Computed values

We ran LDA on arsenic replacing sulfur (next to 3 Ti) in a sheet of Sn₂Ti₂ZrS₁₀ (1/30 substitution) and found that its work function is 6.13 eV.
When Ge substituting for Ga in AuGaS2 [Cc] (1 in 8) is calculated with r²SCAN, the net spin moment of the cell is 1 μB and the largest spin moment on one atom is 0.174 μB.
When a neutral tungsten vacancy in Mo₂TiWTe₈ [P-6m2, hexagonal] (48-atom simulation cell) is calculated with optB86b-vdW, the density of states within about 0.4 eV of the Fermi level is 0.427 states/eV per atom.
When PdV [P4/mmm, tetragonal] is calculated with SevenNet-l3i5 (machine-learned potential), the formation energy is -0.18 eV/atom.
When sulfur replacing oxygen (next to 1 Mn and 2 Ti) in MnTiO₄ [P2₁/c, monoclinic] (1/24 substitution) is calculated with r²SCAN+rVV10, the net spin moment of the cell is 0.000 μB and the largest spin moment on one atom is 2.583 μB.
When NbHf₂Sc₃N₆(010) [C2/m, monoclinic] (d_slab = 4.7 Å) is calculated with HSE06 (remark: doubtful: it includes the strain energy of another functional's geometry), the surface energy is 3.17 J/m2.
When Zn₃Ca₂(100) [Immm, orthorhombic] (d_slab = 4.4 Å) is calculated with r²SCAN, the mean distance to the nearest neighbour is 2.735 Å, the distance between the film's outermost nuclei is 2.401 Å and the shortest distance between two atoms is 2.446 Å.
We ran vdW-DF3-opt1 on HgK₂GeSe₄ [I-42m, tetragonal] (remark: doubtful: it includes the strain energy of another functional's geometry) and found that its formation energy is -0.71 eV/atom.
We ran r²SCAN on Zn₄Pd₃Ir [P4/mmm, tetragonal] and found that its density of states within about 0.4 eV of the Fermi level is 0.270 states/eV per atom.
When a neutral Pt-on-Mg antisite in MgWPt2 [P4/mmm] (32-atom cell) is calculated with rVV10, the density of states within about 0.4 eV of the Fermi level is 0.485 states/eV per atom.
When a (10-10) film of Ca2Pd4InSn (about 8 Å thick, with Eu for the outermost Ca) is calculated with GGA-PBEsol, the work function is 3.44 eV.
We ran r²SCAN+rVV10 on a freestanding sheet of NiFe₂Te₂ [Ibam, orthorhombic] (2-layer-thick film) and found that its cleavage energy is 0.39 J/m2.
We ran r²SCAN on CuIrBa₂O₆ [I4/m, tetragonal] (remark: not the ground state; doubtful: two programs disagree under PBEsol) and found that its density of states within about 0.4 eV of the Fermi level is 0.313 states/eV per atom and its spin polarisation near the Fermi level is 50.96 %.
When Pb₂CGe(11-20) [R3m, rhombohedral] (d_slab = 4.0 Å) is calculated with GGA-PBEsol, the ionization energy is 4.46 eV.
We ran r²SCAN on Fe₂USi₂(100) [I4/mmm, tetragonal] (d_slab = 7.8 Å) (remark: doubtful) and found that its surface energy is 2.14 J/m2.
When Zr₂Hf(11-20) [P6/mmm, hexagonal] (d_slab = 9.9 Å) is calculated with r²SCAN+SOC, the work function is 4.27 eV.
We ran MACE-MPA-0 (machine-learned potential) on a neutral Si-on-Ni antisite in Sr2NiSi3 [Pmm2] (24-atom cell, from the pure elements) and found that its formation energy is 0.35 eV.
We ran GGA-PBEsol on Ge₃SeTe₂(11-20) [P3m1, trigonal] (d_slab = 4.1 Å) and found that its surface energy is 0.29 J/m2.
When MoCrCaO₆ [Cm, monoclinic] is calculated with GGA-PBEsol, the net magnetic moment is 0.22 μB/atom.
We ran GGA-PBEsol on Pt2AuZn3 [P4/mmm] and found that its formation energy is -0.45 eV/atom.
We ran HSE06 on AuPt₂(100) [I4/mmm, tetragonal] (d_slab = 4.2 Å) and found that its calculated band gap is 0.00 eV.
We ran GGA-PBEsol on a neutral cobalt vacancy (site 3 of 5) in Co₃Nb [P3m1, trigonal] (supercell of 36 atoms, under cobalt-rich conditions) (remark: not the ground state) and found that its formation energy is 1.70 eV.
We ran HSE06 on AgNiPt₂ [R-3m, rhombohedral] and found that its calculated band gap is 0.00 eV.
When Y3Rh4In7 [P-1] is calculated with TASK, the density of states within about 0.4 eV of the Fermi level is 0.481 states/eV per atom.
We ran PET-OMat-S (machine-learned potential) on Be substituting for B in CdB2GeO6 [R-3] (1 in 8) and found that its substitution energy is 1.91 eV.
We ran PET-OMAD-S (machine-learned potential) on the (100) surface of zirconium monosulfide (ZrS) [P4/nmm, tetragonal] (d_slab = 16.1 Å) and found that its surface energy is 1.36 J/m2.
When a neutral Nb vacancy in NbNi2Sn [Fm-3m] (32-atom cell) is calculated with r²SCAN+rVV10 (remark: doubtful), the density of states within about 0.4 eV of the Fermi level is 0.520 states/eV per atom.
We ran HSE06 on the (10-10) surface of CoPdSb2 [P-3m1] (13.7 Å film) and found that its calculated band gap is 0.00 eV.
When CuCo₃(11-20) [R-3m, rhombohedral] (d_slab = 4.9 Å) is calculated with GGA-PBEsol, the density of states within about 0.2 eV of the Fermi level is 0.977 states/eV per atom and the largest spin moment on one atom is 1.846 μB.
When LiCs₂PO₄ [Cmc2₁, orthorhombic] is calculated with HSE06, the calculated widest gap near the Fermi level is 6.106 eV and the calculated gap between filled and empty levels is 6.106 eV.
When nitrogen replacing arsenic in SC16 gallium arsenide (1/16 substitution) is calculated with r²SCAN, the lattice constant a is 6.877 Å, the mean distance from the doped site to its 4 nearest neighbours is 2.058 Å and the change in volume per atom is -3.699 %.
When Co₆NbTa₆(10-11) [R-3m, rhombohedral] (d_slab = 8.4 Å) is calculated with r²SCAN, the calculated band gap is 0.00 eV.